Simulation summary

According to LDA, Cu3In2Ge (P6/mmm) has a formation enthalpy of 0.0 eV atom⁻¹.

At the SevenNet-l3i5 (machine-learned potential) level, ZrPdIn (P6_3/mmc) shows a formation enthalpy of -0.6 eV atom⁻¹.

At the PET-OMAD-S (machine-learned potential) level, Au2CuSn (R3m) shows a formation enthalpy of 0.0 eV atom⁻¹.

According to TM, RbCsAgAu3P2 (Cm) has a formation enthalpy of -0.2 eV atom⁻¹.

According to BEEF-vdW, Nb3SnS7Se (P3m1) has a formation enthalpy of -0.8 eV atom⁻¹.

According to SevenNet-0 (machine-learned potential), CsAuAlF6 (C2) has a formation enthalpy of -2.5 eV atom⁻¹.

According to HSE06+D3(BJ), PdPt2TeS5 (Cm) has a formation enthalpy of -0.5 eV atom⁻¹.

According to BEEF-vdW, Cu3SbTe4 (I-42m) has a formation enthalpy of -0.1 eV atom⁻¹.

At the WC level, NaZn2GaO4 (I-42m) shows a formation enthalpy of -1.7 eV atom⁻¹.

According to MACE-MPA-0 (machine-learned potential), Sc6N3S2O (C2/m) has a formation enthalpy of -2.1 eV atom⁻¹.

At the rev-vdW-DF2 level, TiPt5 (Cmmm) (remark: doubtful: it includes the strain energy of another functional's geometry) shows a formation enthalpy of -0.6 eV atom⁻¹.

According to LDA, Zr2BTe (P6_3/mmc) has a formation enthalpy of -0.9 eV atom⁻¹.

According to r²SCAN, Nb3ZrS5Te3 (P3m1) (remark: doubtful: it includes the strain energy of another functional's geometry) has a formation enthalpy of -1.0 eV atom⁻¹.

According to rVV10, MgSn3O4 (I4mm) has a formation enthalpy of -1.7 eV atom⁻¹.

At the rev-vdW-DF2 level, BaTl2Se4 (Cccm) shows a formation enthalpy of -0.7 eV atom⁻¹.

According to PET-OMat-S (machine-learned potential), ordered Zr0.5Ti0.5Au4 (P4/m) has a formation enthalpy of -0.4 eV atom⁻¹.

At the r2SCAN+rVV10 level, RbO3 (P2_1) shows a formation enthalpy of -0.6 eV atom⁻¹.

According to r²SCAN, IrCu2Al (P2/m) has a formation enthalpy of -0.4 eV atom⁻¹.

According to HSE, Ti4SbN2S (P-6m2) has a formation enthalpy of -1.4 eV atom⁻¹.

At the GGA-PBEsol level, Nb6VAl (Pm-3) shows a formation enthalpy of -0.1 eV atom⁻¹.

At the HSE level, ScTaO4 (Pnc2) shows a formation enthalpy of -3.3 eV atom⁻¹.

According to SevenNet-0 (machine-learned potential), Sc2HfN2 (R-3m) (remark: doubtful: it includes the strain energy of another functional's geometry) has a formation enthalpy of -1.6 eV atom⁻¹.

According to r²SCAN, Ta3MoAl2C2 (P3m1) has a formation enthalpy of -0.5 eV atom⁻¹.

According to optB88-vdW, SnAlSe (P4/nmm) has a formation enthalpy of -0.1 eV atom⁻¹.

According to r²SCAN, VMoIrAu (Pmmm) has a formation enthalpy of -0.1 eV atom⁻¹.

According to PBEsol+D3(BJ), ordered Cd0.5Zn0.5Te (P3m1) has a formation enthalpy of -0.3 eV atom⁻¹.

According to GGA-PBEsol, Ta2NbWS6 (R3) has a formation enthalpy of -0.9 eV atom⁻¹.

According to HSE, ordered Hf0.5Ti0.5Ir3 (Fm-3m) has a formation enthalpy of -0.9 eV atom⁻¹.

At the GGA-PBEsol level, CsH2I (Pmmn) shows a formation enthalpy of -0.8 eV atom⁻¹.

According to rSCAN, Ti2SiO6 (C2) (remark: doubtful: it includes the strain energy of another functional's geometry) has a formation enthalpy of -3.2 eV atom⁻¹.

At the GGA-PBEsol level, ordered In0.4Al0.6N (R-3m) shows a formation enthalpy of -0.6 eV atom⁻¹.

At the PET-OMat-S (machine-learned potential) level, SrAl2S4 (I422) shows a formation enthalpy of -1.5 eV atom⁻¹.